At the r2SCAN+U level, MnSbPoO₆ (Cc) shows a mean Bader charge (Mn) of 1.86 e, a mean Bader charge (Sb) of 3.06 e, a mean Bader charge (Po) of 2.54 e and a mean Bader charge (O) of -1.24 e. According to DFT-r2SCAN, Cu₃AsS (P2₁/m) has a permittivity at 633 nm (ε1) of -5.0 and a permittivity at 633 nm (ε2) of 4.4.